Calculated properties

Formula; Space group; System; Theory; Remark; ΔEf [eV]
Mg2Mn2N; P4/mmm; neutral missing Mg atom (v_{Mg}), 30-atom supercell, referenced to the pure elements; DFT-PBE; "not the ground state; doubtful"; 0.51
K2PdC2; P-3m1; neutral C self-interstitial (C_{i}), 30-atom supercell, referenced to the pure elements; DFT-PBEsol; doubtful; 3.17
ordered In0.5Al0.5Sb; P-4m2; neutral missing Al atom (v_{Al}), 32-atom supercell, referenced to the pure elements; DFT (LDA); doubtful; 2.45
Ga2In3As5; Cm; neutral Ga vacancy (site 2 of 2), 40-atom cell, from the pure elements; DFT-r2SCAN; doubtful; 3.48
bcc Fe; Im-3m; neutral H interstitial, 32-atom cell, from the pure elements; DFT-PBEsol; -; 0.19
Sc2Y3AlN6; P2/m; neutral Y vacancy (site 1 of 2), 24-atom cell, from the pure elements; DFT-PBE; -; 8.25
IrO2 (iridium dioxide); P4_2/mnm; neutral missing O atom (v_{O}), 24-atom host supercell, O-rich regime; SevenNet-l3i5 (machine-learned potential); -; 3.61
Ni3IrSi4; Pm; neutral Ir antisite on the Ni site (Ir_{Ni}) (site 3 of 3), 32-atom supercell, referenced to the pure elements; DFT-PBEsol; -; -0.40
In5AlAs6; P3m1; neutral Al self-interstitial (Al_{i}), 36-atom supercell, referenced to the pure elements; rSCAN; doubtful: it includes the strain energy of another functional's geometry; 2.84
RhPtO4; Cmmm; neutral Rh vacancy, 24-atom cell, from the pure elements; SevenNet-l3i5 (machine-learned potential); -; 4.80
SnSi2; P3m1; neutral Sn vacancy (site 1 of 4), 36-atom cell, Sn-rich; PET-OMat-S (machine-learned potential); -; 2.50
3R-ZIS; -; neutral missing S atom (v_{S}) (next to 4 In), 28-atom supercell, referenced to the pure elements; PBE+D3(BJ); -; 1.58